PET-MAD (a learned potential) predicts that the Ir Σ17(223) GB with C and H interstitials at sites 1 and 2, respectively has a mean segregation energy ΔE_seg per point defect of -0.661 eV, a γ_GB of 0.492 J m-2 and an excess volume per unit grain boundary area of 0.553 Å.